First-principles data

a-InGaZnO4 obtained at a quenching rate of 270 K ps⁻¹, O atom (bonded to 2 In and 2 Zn; to 2 In and 1 Zn without the defect; 3.08 Å from the defect) at interstitial H (charge +1; as a hydroxyl; nearest metals Zn at 2.4 Å, Zn at 2.6 Å, In at 2.7 Å, Ga at 3.0 Å and In at 3.0 Å) | r2SCAN (remark: such values missed their lab check; a learned potential made the glass; includes a lasting rearrangement of the glass) | ¹⁷O quadrupolar coupling constant C_Q: 4.04 MHz | EFG asymmetry parameter η: 0.61
LaNi (Cmcm), crystal structure from r2SCAN, cell edges a, c, b in order of increasing length | r2SCAN | ρ₀λ product along a (constant mean free path approximation): 11.2 ×10⁻¹⁶ Ω m² | b-axis ρ₀λ figure of merit in the constant-mean-free-path approximation: 19.9 ×10⁻¹⁶ Ω m² | ρ₀λ product along c (constant mean free path approximation): 8.65 ×10⁻¹⁶ Ω m² | ratio λ/⟨σ⟩ of mean free path to direction-averaged conductivity (constant λ): 11.8 ×10⁻¹⁶ Ω m²
short-circuited TiN(111)/Hf0.5Zr0.5O2(001)/TiN(111) capacitor with a polar Pca2_1 film and Ti-terminated electrodes, 8 cation planes thick, ordered alloy, rock-salt TiN strained to fit the film, abrupt single-domain model, polarization counted from cubic fluorite, with 1/2 N added for each outermost cation at its top interface, polarized away from the top interface, at the interface that the polarization points away from | r2SCAN+rVV10 (remark: not checked against measurements; the film became distorted at an interface) | interlayer spacing between the last cation layer of the film and the first electrode layer: 2.78 Å | Δz_buckling (first electrode layer): 0.15 Å | Bader charge summed over the near half of the electrode, per interface area: 10.05 e/nm² | Bader atomic charge averaged over the film's outermost N atoms: -1.78 e | Bader atomic charge averaged over the film's outermost O atoms: -1.38 e | maximum height of the film's N atoms above its outermost cation plane: 1.48 Å
Al-doped polar orthorhombic HfO2 (Pca2₁) with Al on 6.25% of cation sites and charge-compensating vacancies on 1.56% of O sites, ε_biax = 0%, (111) film, one Hf30Al2O63 SQS, monodomain, axes: 1 long, 3 along P (P = 0 in fluorite) | PBEsol (remark: not checked against measurements) | elastic constant C44: 71 GPa | elastic constant C55: 59 GPa | elastic constant C66: 103 GPa
elementary step (CH3)3CNH* → (CH3)3CN* + H* on Si-terminated MoSi2(10-11) (hexagonal phase) | optB88-vdW//rev-vdW-DF2 (remark: not checked against measurements) | Δ_rE for separately adsorbed species: -0.04 eV
Sc(cyclo[CCHCHCHCH]) adsorbed on Sc/Si-terminated ScSi(010) (axes c < a < b) | optB88-vdW//rev-vdW-DF2 (remark: the same calculation in rev-vdW-DF2 missed its lab check; the program warned about an electronic state) | formation energy E_f with respect to solid scandium and gaseous CH4 and H2: 4.66 eV
one Ne atom on free-standing monolayer h-BN with a divacancy, in its well within the opening | HSE06-D3(BJ) on r2SCAN+rVV10 geometries | computed HOMO–LUMO gap at the Γ point in a periodic sheet of 70 atoms: 3.53 eV
the reaction Mo(NH)F4* → Mo(NH)F3* + F* on Mo/N-terminated β-Mo2N(001) | optB88-vdW//rev-vdW-DF2 (remark: this method puts whole depositions too far uphill) | Δ_rE for separately adsorbed species: -0.43 eV
Zr2CuSi4 (Cmcm), r2SCAN-relaxed structure, c < a < b | HSE06 + Boltzmann transport with a constant mean free path (remark: the same calculation in r2SCAN missed its lab check; so anisotropic that a polycrystal's value can lie far from the mean) | Hall carrier density at 295 K from the absolute value of the average Hall coefficient: 0.916 ×10²² cm⁻³ | 295 K Hall mobility per nm of MFP: 2.88 cm²/(V s)
Ca/Zr co-substituted wurtzite AlN with cation-site fractions of 8.33% Ca and 8.33% Zr, (0001) film, +2% epitaxial strain, one Al40Ca4Zr4N48 SQS supercell, single-domain state | LDA (remark: the same calculation in r2SCAN+rVV10 missed its lab check) | piezoelectric strain coefficient d33,f of a clamped thin film, normal to the film plane: 11.11 pm/V
cation-codoped polar orthorhombic ZrO2 containing Gd (12.5% of cation sites) and Nb (12.5% of cation sites), zero pressure, single Zr24Gd4Nb4O64 SQS realization, uniform (no nucleation or domain walls) switching via Pbcm with through-plane O displacement past the cations | HSE06 on r2SCAN+rVV10 geometries (remark: 4f levels left out) | computed VBM–CBM gap (at the transition state): 4.5 eV
Si dangling bond (backed by two N and one O) with added Cl near the interface of Si4O5N2 on Si(001), d_int = 1.9 Å (in a-Si4O5N2, from interface #1) | r2SCAN (remark: one site in one model; the site was built around H, so may be tight; a lower structure may be missing; not checked against measurements) | E_bind of Cl (isolated-atom reference, positive = stable against loss of the atom), same charge 0 with and without the atom: 4.46 eV | Cl detachment energy to a free atom (electron chemical potential at the Si valence band top, positive if bound): 3.77 eV | chlorine binding energy referenced to the free atom for a Fermi level in the middle of the silicon band gap (positive when bound): 4.15 eV | energy required to remove Cl as a free atom with E_F at the bottom of the Si conduction band: 4.46 eV
CH2CH2OH* + O* -> CHCH2OH* + OH* on Ru (0001) | optB88-vdW//rev-vdW-DF2 (remark: not checked against measurements) | Δ_rE for separately adsorbed species: 0.52 eV
surface reaction TiCpCl3(ads) + AlH(CH3)2(ads) → TiCpCl2(ads) + AlH(CH3)2Cl(ads) on Al-terminated γ-TiAl(110) | harmonic transition-state theory on optB88-vdW//rev-vdW-DF2 (remark: the same calculation in rev-vdW-DF2 missed its lab check on barriers; DFT didn't follow the whole path) | log₁₀(k_1/s⁻¹), forward step, per site with θ = 1 for each adsorbed reactant, T = 200 °C: 7.5 | log₁₀(k_1/s⁻¹), forward step, per site with θ = 1 for each adsorbed reactant, T = 300 °C: 8.2 | log₁₀(k_1/s⁻¹), forward step, per site with θ = 1 for each adsorbed reactant, T = 400 °C: 8.7
wurtzite AlN (P63mc), vacancy of N next to interstitial H, charge 0, atom: N with 4 Al at 1.89 to 1.92 Å, 3.0 Å from the defect | HSE06 ΔSCF on r2SCAN geometries (remark: such values missed their lab check) | N 1s core-electron binding energy shift (ΔCEBE) relative to the pristine lattice: 0.04 eV
MoOF2(a) → MoOF(a) + F(a) on the Mo(111) facet | optB88-vdW//rev-vdW-DF2 (remark: this method puts whole depositions too far uphill) | Δ_rE for separately adsorbed species: 0.07 eV
Sn_Ga with added H near the a-HfO2/a-InGaZnO4 interface, d_int = 6.2 Å (in a-InGaZnO4, from interface #1) | HSE06 (remark: one site in one model; not checked against measurements) | binding energy (positive if bound) relative to interstitial H 5.8 Å into the amorphous InGaZnO4, Fermi level at the VBM of amorphous InGaZnO4: -0.52 eV | energy to release H to an interstitial site 5.8 Å into amorphous InGaZnO4, Fermi level at mid-gap of amorphous InGaZnO4: -0.52 eV | binding energy of H relative to interstitial H at 5.8 Å into the amorphous InGaZnO4, positive for bound, E_F at the a-InGaZnO4 CBM: -0.52 eV
YNi2Ge2 (I4/mmm), r2SCAN-relaxed structure | PBEsol + Boltzmann transport with a constant mean free path (remark: the same calculation in r2SCAN missed its lab check) | ordinary Hall effect (OHE) coefficient in a weak a-axis magnetic field at 295 K (negative for electrons): 0.957 ×10⁻¹⁰ m³/C | ordinary Hall coefficient R_0 in the low-field limit (T = 295 K, H ∥ c, negative for electrons): -0.916 ×10⁻¹⁰ m³/C | ordinary R_H at 295 K (low-field limit, directional average, negative if electron-like): 0.333 ×10⁻¹⁰ m³/C
AlH3(a) → AlH2(a) + H(a) on the Rh(111) facet | harmonic transition-state theory on optB88-vdW//rev-vdW-DF2 (remark: the same calculation in rev-vdW-DF2 missed its lab check on barriers; a bond is so stretched that an adsorbate may be little more than its pieces) | common logarithm of the rate constant of the back reaction in s⁻¹ per site, at 300 °C and unit coverages: 12.7
amorphous TiO2 with 4.1 OH per nm², reaction [C5H7O2]* + Hf(NMe2)4 → NMe2* + [C5H7O2]Hf(NMe2)3* (Hf(NMe2)4 = tetrakis(dimethylamido)hafnium) at a full inhibitor layer of acetylacetone (enol) (bound by Hacac + OH* → C5H7O2* + H2O; 2.0 per nm²), less one molecule per cell,, 1.46 nm² cell | r2SCAN+rVV10 (remark: not checked against measurements; from a constrained structure, not a true saddle; one patch of a glass that a learned potential made) | saddle-point energy relative to the isolated reactants: -0.32 eV | activation energy from the adsorbed state: 1.44 eV
amorphous gallium zinc oxide with an atomic Ga:Zn ratio of 1:2, Ga atom (with a share of the trapped electrons; neighbours O at 1.90, 2.01 and 2.06 Å; nearest metal Zn at 2.57 Å; 1.47 Å from the defect) at an O vacancy (charge 0; the missing O was bonded to 1 Ga and 2 Zn; nearest metals Ga at 1.5 Å, Zn at 1.6 Å, Zn at 2.0 Å, Ga at 3.1 Å and Zn at 3.6 Å) | r2SCAN (remark: such values missed their lab check; a learned potential made the glass) | ⁷¹Ga quadrupolar coupling constant C_Q: -29.6 MHz | EFG asymmetry parameter η: 0.11
oxygen adatom on a clean copper (111) surface, surface coverage 1.14 /nm² | RPBE (remark: the same calculation in r2SCAN+rVV10 missed its lab check) | adsorption energy, negative when adsorption is favourable: -4.29 eV | adsorption energy relative to ½ O2: -1.39 eV
amorphous HfO2 surface bearing 6.7 OH groups per nm², tris(dimethylamino)(methyl)silane adsorbed, 1.19 nm² supercell, gas pressure 10 Pa | transition-state theory on HSE06-D3(BJ)//r2SCAN+rVV10 (remark: not checked against measurements; one patch of a glass that a learned potential made) | log10(θ) at adsorption-desorption equilibrium for the intact molecule, 250 °C, reactions ignored: -3.7
Ruddlesden–Popper (RP) compound Sr5Ti4O13, (001) film clamped to the lattice of SrRuO3, space group Ccc2, the ideal Ruddlesden-Popper cell's axes a ≤ b, single domain at 0 K and fixed strain | r2SCAN+rVV10 with PBEsol's Born charges and ε∞ (remark: this method missed its lab check; functionals disagree on whether it's polar; the cell is polar, so this may be a frozen ferroelectric's response; its symmetry isn't settled) | smallest eigenvalue of the static dielectric tensor: 45.6 | middle principal value of the diagonalised static permittivity tensor: 670 | largest principal zero-frequency dielectric constant: 1420
wurtzite GaN with Y on 16.7% of the cation sites, (0001) film at +2% biaxial strain, one quasi-random Ga40Y8N48 cell, single domain | r2SCAN (remark: the same calculation in r2SCAN+rVV10 missed its lab check) | piezoelectric strain coefficient d33,f of a clamped thin film, normal to the film plane: 6.54 pm/V
B4 zinc monoxide, interstitial lithium, q = +1, n_def = 1 × 10²⁰ cm⁻³, no scattering by free carriers | r2SCAN + T-matrix and Boltzmann transport (remark: this method missed its lab check on dopants that give free carriers; the defect's scattering is probably a little low) | κ_lat perpendicular to c at 300 K: 35.2 W/m·K | κ_L ∥ c at 300 K: 39.7 W/m·K
(2×1)-reconstructed Si(100) surface with each dimer atom capped by a single F, etch step (*Si)2(*SiF)SiF + HF(g) → (*Si)2SiF2 + *SiHF (HF breaking the Si-Si dimer bond; biaxially strained by -2%), cell area 1.14 nm² | rev-vdW-DF2//r2SCAN+rVV10 (remark: r2SCAN+rVV10 missed its lab check on barriers) | activation barrier relative to the adsorbed reactants: 1.45 eV | ΔE_TS vs. isolated reactants: 1.11 eV | back-reaction barrier: 2.46 eV | overall forward barrier (maximum energy rise between any two states in reaction order): 1.45 eV
beta-gallia (C2/m), silicon atom occupying a gallium lattice site, tetrahedrally coordinated Ga site, charge state +1, free-carrier scattering neglected, defect concentration 1 × 10²⁰ cm⁻³ | r2SCAN + T-matrix and Boltzmann transport (remark: this method missed its lab check on dopants that give free carriers; the defect's scattering is probably a little low; the longest shear waves are probably too slow) | average phonon-defect scattering rate at 1 THz due to force-constant changes only: 0.15 ns⁻¹
pre-reaction complex in the gas-phase reaction of Al(CH3)3 with cyclo[NHSiH2NHSiH2] to give Al(NHSiH2NHSiH2CH3)(CH3)2, singlet; second reactant: a molecular model of a silazane ring of two Si; surface modeled: silicon nitride | PW6B95-D3(BJ)//ωB97X-D3(BJ) (remark: not checked against measurements; a structure keeps a stray imaginary mode) | relative enthalpy ΔH at 298 K (isolated reactants taken as zero): -85.7 kJ mol⁻¹
gas-phase dissociation MoMeF → MoF + CH3 | r2SCAN-D4//ωB97X-D3(BJ) (remark: not checked against measurements) | bond dissociation energy at 0 K: 2.31 eV
cyclo-CH(SiH3)CHCHCHCH adsorbed on the Co/Si-terminated CoSi2(110) surface | detailed balance with unit sticking on rev-vdW-DF2 (remark: this method missed its lab check on binding energies) | common logarithm of the desorption rate coefficient k_des in s⁻¹ at 200 °C: 4.0 | common logarithm of the desorption rate coefficient k_des in s⁻¹ at 300 °C: 6.6 | common logarithm of the desorption rate coefficient k_des in s⁻¹ at 400 °C: 8.3
fourth intermediate in the aqueous cleavage of the Si-N bond of SiH(NH2)2-NHSiH3 (a cluster model of hydrogen-rich nitride or polysilazane) by HF, 3 further explicit waters, etchant at 1 mol/L, associative path; at this point: adduct | B3LYP-D4/C-PCM | length of the Si–N bond to the leaving group: 1.962 Å